| compound | space group | method | result |
|---|---|---|---|
| KCaP3O9 | P-6c2 | r2SCAN meta-GGA | elastic constant (C11) 76.4 GPa; elastic constant (C12) 27.4 GPa; elastic constant (C13) 35.8 GPa; elastic constant (C33) 77.1 GPa; elastic constant (C44) 22.0 GPa |
| triclinic Li2C2O2N8·4H2O | P-1, no. 2 | r2SCAN+rVV10 | shear modulus 12.0 GPa; Young's modulus 31.7 GPa; Poisson ratio 0.32; density 1.85 g/cm³; hydrostatic bulk modulus 24.4 GPa; universal anisotropy index 5.5 |
| monoclinic Rb3Ag2CoF9 | C2/m, no. 12 | r2SCAN+U | magnetisation 0.15 T; spin polarisation at Fermi level 100 % |
| PtS2 | R-3m | r2SCAN+rVV10 | elastic constant (C11) 190 GPa; elastic constant (C12) 63.7 GPa; elastic constant (C13) 22.5 GPa; elastic constant (C33) 28.5 GPa; elastic constant (C44) 12.7 GPa; elastic constant (C14) 2.3 GPa |
| Ca2MgWN4 | Pmn21 | r2SCAN shifted to the HSE06 gap | refractive index at 589 nm (along a) 2.31; refractive index at 589 nm (along b) 2.29; refractive index at 589 nm (along c) 2.28 |
| triclinic C8H14CaN4O8S2 | P-1, no. 2 | r2SCAN+rVV10 | electron mass (at 27° from [10−1]) 3.9 m_e; electron mass (at 17° from [101]) 5.9 m_e; electron mass (at 10° from the normal to the ac plane) 9.5 m_e |
| tetragonal BaPdSi3 | I4mm, no. 107 | r2SCAN meta-GGA | mean interband ε2 from 800 to 2500 nm 32 |
| tetragonal Pd12In3Sn | P4/mmm, no. 123 | r2SCAN meta-GGA | reflectance (450 nm) 61 %; reflectance (550 nm) 65 %; reflectance (633 nm) 68 %; reflectance (650 nm) 68 % |
| orthorhombic ScAsTe | Pnma, no. 62 | HSE06 hybrid DFT | theoretical least direct gap 0.57 eV; theoretical band gap with spin-orbit coupling 0.47 eV; theoretical least direct gap with spin-orbit coupling 0.54 eV |
| orthorhombic Ca5Zr3F22 | P21212, no. 18 | r2SCAN shifted to the HSE06 gap | refractive index at 589 nm (along a) 1.57; refractive index at 589 nm (along b) 1.55; refractive index at 589 nm (along c) 1.54 |
| monoclinic PHF4 (tetrafluorophosphorane) | P21/c, no. 14 | r2SCAN+rVV10 | electron mass (at 2° from c) 1.3 m_e; electron mass (along b) 5.0 m_e; electron mass (at 2° from the normal to the bc plane) 24 m_e |
| monoclinic C14H15NO2S2 | P21, no. 4 | r2SCAN+rVV10 | hole mass (along b) 8.0 m_e; hole mass (at 5° from a) 45 m_e |